* GeBi<sub>2</sub>Sb<sub>2</sub>Te<sub>7</sub> [P3m1, #156], substitutional titanium impurity at the antimony site (site 2 of 2), 1 of 6 replaced: rev-vdW-DF2 energy of substitution -0.77 eV
* PdNiSi<sub>2</sub>(010) [Pmc2<sub>1</sub>, #26], film 17.8 angstroms in thickness: PET-OMat-S (machine-learned potential) surface energy 1.51 J m-2
* Th<sub>2</sub>SiGe(010) [Pmc2<sub>1</sub>, #26], film 17.6 angstroms in thickness: DFT (PBEsol) surface energy 1.57 J m-2
* PbSnO<sub>2</sub> [I-4m2, #119], neutral lead vacancy defect, supercell of 32 atoms: hybrid DFT (HSE06) computed maximum gap around the Fermi energy 1.139 eV, computed energy separation between the highest filled and lowest empty states 0.027 eV
* TiS2 [I41/amd], neutral S vacancy, 24-atom cell, S-rich: DFT (PBEsol) formation energy 1.78 eV
* Ba3Sr [Fm-3m]: DFT (PBEsol) mass density 3.677 g/cc, mean nearest-neighbour (NN) spacing 4.185 angstrom, a-axis lattice constant 9.664 angstrom, avg. distance from Ba to its 8 NNs 4.185 angstrom, avg. distance from Sr to its 8 NNs 4.185 angstrom
* GaAl<sub>3</sub>PAs<sub>3</sub> [R3m, #160], neutral aluminum-on-phosphorus antisite, 32-atom supercell, elemental reference states: DFT (PBEsol) (remark: doubtful: it includes the strain energy of another functional's geometry) formation energy 2.87 eV
* HfSnS4 [Imma], (110) surface, 10.4 Å film: DFT (r2SCAN) mean nearest-neighbour (NN) spacing 2.447 angstrom, film thickness (nucleus to nucleus) 8.588 angstrom, shortest interatomic distance 2.389 angstrom
* MgO [Fm-3m]: DFT (r2SCAN) a-axis lattice constant 4.195 angstrom, mass density 3.626 g/cc, mean nearest-neighbour (NN) spacing 2.098 angstrom, avg. distance from Mg to its 6 NNs 2.098 angstrom [experiment: a = 4.2 Å (fcc), density = 3.6 g/cm³ (periclase, 298 K)]
* ZnCd<sub>3</sub>Se<sub>4</sub> [I-42m, #121], 2D slab, 1-layer-thick film: HSE06@PBE computed VBM–CBM gap 2.88 eV
* Ge<sub>2</sub>STe [Cm, #8], neutral native germanium interstitial, 36-atom supercell, elemental reference states: revTPSS (remark: doubtful: it includes the strain energy of another functional's geometry) formation energy 0.92 eV
* ZrSn<sub>2</sub>GeO<sub>8</sub> [I-4, #82], neutral oxygen vacancy defect (next to 2 Sn and 1 Zr), 24-atom supercell, elemental reference states: DFT (PBE) formation energy 3.13 eV
* NaMgF3 [Pnma]: PBE0 computed maximum gap around the Fermi energy 10.13 eV, computed energy separation between the highest filled and lowest empty states 10.13 eV
* Hf<sub>2</sub>Al<sub>3</sub>(100) [Fdd2, #43], film 7.1 angstroms in thickness: DFT (r2SCAN) computed VBM–CBM gap 0.00 eV
* Ni<sub>2</sub>AgSn [Fm-3m, #225], substitutional lithium impurity at the nickel site, 1 of 16 replaced: MACE-MPA-0 (machine-learned potential) energy of substitution -0.73 eV
* WSi3C4 [P-43m]: DFT (PBEsol) formation energy per atom 0.25 eV/atom
* ZrHfO<sub>4</sub>(100) [I-4m2, #119], film 4.0 angstroms in thickness: PET-OMat-S (machine-learned potential) surface energy 0.82 J m-2
* MgSn<sub>2</sub>GeO<sub>4</sub> [Pm, #6]: DFT-LDA computed VBM–CBM gap 1.01 eV
* MgInAl<sub>2</sub>Si<sub>2</sub>(100) [Pmn2<sub>1</sub>, #31], film 7.9 angstroms in thickness: DFT-LDA mean nearest-neighbour (NN) spacing 2.614 angstrom, film thickness (nucleus to nucleus) 6.608 angstrom, shortest interatomic distance 2.481 angstrom
* LiGaSe<sub>2</sub>, (11-20) surface slab, thickness: approx. 8 Å, indexing: ordered cell, substitution: Te for outermost Se: DFT (PBEsol) electron affinity 4.49 eV
* Co2Cu2Al [Imm2], (110) surface, 6.2 Å film: DFT (PBEsol) E<sub>vac</sub> − E<sub>F</sub> 4.84 eV
* CaLaSn [P63/mmc]: PET-MAD-S 1.6 (machine-learned potential) formation energy per atom -0.70 eV/atom
* PdPt<sub>5</sub>GeSi<sub>5</sub> [P4mm, #99], neutral platinum vacancy defect (site 5 of 5), supercell of 48 atoms: DFT (r2SCAN) density of states within about 0.4 eV of the Fermi energy 0.196 states/eV per atom
* wurtzite GaAs(11-20) [P6<sub>3</sub>mc, #186], film 4.1 angstroms in thickness: HSE06@PBE ionization energy 5.89 eV [experiment: GaAs (F-43m): ionisation energy = 5.5 eV (photoemission threshold)]